intermetallic PdNi₃ (Cmmm, No. 65), uniaxial strain ∥ [001]: +0.5%; PW91; mean density of states in a window of roughly ±0.2 eV centred on EF: 1.654 states/eV per atom; spin polarisation near the Fermi level: -79.78 %; maximum site-projected spin moment: 0.770 μB
titanium monosilicide (Cmmm, No. 65); WC; mean density of states in a window of roughly ±0.2 eV centred on EF: 0.576 states/eV per atom
intermetallic RuNiAl₂ (P4/mmm, No. 123), uniaxial strain ∥ [001]: +1.6%; GGA-PBE; mean density of states in a window of roughly ±0.2 eV centred on EF: 0.363 states/eV per atom; average vF: 5.198 10⁵ m/s; energy relative to the unstrained structure: 2.490 meV per atom; uniaxial stress (tension positive): 3.778 GPa
NbVGa6 (C2/m); r²SCAN; mean density of states in a window of roughly ±0.2 eV centred on EF: 0.161 states/eV per atom
gold vanadium oxide (AuVO₂) (R3̄m, No. 166); LDA; mean density of states in a window of roughly ±0.2 eV centred on EF: 0.483 states/eV per atom; average vF: 2.865 10⁵ m/s; spin polarisation near the Fermi level: 56.15 %; maximum site-projected spin moment: 0.852 μB
Hf₂ZrS₅Te (P3m1, No. 156), under biaxial strain of +2.4% in the (0001) plane, other dimensions fixed; LDA (remark: doubtful); mean density of states in a window of roughly ±0.2 eV centred on EF: 0.129 states/eV per atom
intermetallic CaNi₅ (P6/mmm, No. 191), constrained to the CaZn₅ lattice; LDA; mean density of states in a window of roughly ±0.2 eV centred on EF: 1.491 states/eV per atom; spin polarisation near the Fermi level: -69.36 %; maximum site-projected spin moment: 0.561 μB
LaYTi2O6 (P4/mmm); GGA-PBE; mean density of states in a window of roughly ±0.2 eV centred on EF: 0.423 states/eV per atom